compound & system & theory & isotropic hyperfine parameter A$_{iso}$ of ¹⁴N [MHz] & dipolar hyperfine coupling T of ¹⁴N (A∥ = A$_{iso}$ + 2T) [MHz] & ¹⁴N NQCC [MHz] & η & local spin population from Voronoi analysis [electrons] & integrated s spin density inside the atomic PAW sphere [electrons] \\
\hline
α-GaN & $\mathrm{F_{i}}$-$\mathrm{Zn_{Ga}}$ pair, charge -1, spin 1/2, about Cs symmetry, nucleus: N with 3 Ga at 1.89 to 1.94 Å, with the most spin & hybrid DFT (HSE06) & 32.7 & 38.9 & 4.05 & 0.02 & 0.808 & 0.022 \\